Computed values

With PBE0-D3(BJ) on r2SCAN+rVV10 geometries, we obtain for the reaction Si-O + HCl → Si-Cl + H-O of one molecule with one Si-O bond in Si40O70 model of amorphous SiOₓ with x = 1.75 (for a single 1.65 Å bond selected for its low transition-state energy, attacked Si coordinated by 3 O and 1 Si, leaving O by 2 Si, Si–O–Si angle 135°) (remark: the same calculation in r2SCAN+rVV10 missed its lab check on reaction energies; the glass is a bond-switching model) a reaction energy relative to the gas-phase molecule and the pristine glass (negative = exothermic) of -0.25 eV.
With rev-vdW-DF2, we obtain for conversion of the ring species cyclo[CH2CH2CH2CH2CH2CH2CH2CH2]* to cyclo[CH2CH2CH2CH2CH2CH2CH2CH]* with release of H* onto Ir(100) (remark: not checked against measurements) a ΔE of reaction with adsorbates at infinite separation of -0.33 eV.